Simulation summary

cubic indium monophosphide in F$\bar{4}$3m, #216, 30° Shockley partials, Burgers vector 1/6⟨112⟩, line along ⟨110⟩, glide plane (111), core structure: glide set, with its core atoms paired along the line, dipole array with cores 20 Å apart
functional: r2SCAN meta-GGA
remark: not checked against measurements
shortest In-P bond length at the P core: 2.51 Å
d$_{max}$(In–P) at the P core: 2.68 Å
P-P bond length at the P core: 2.24 Å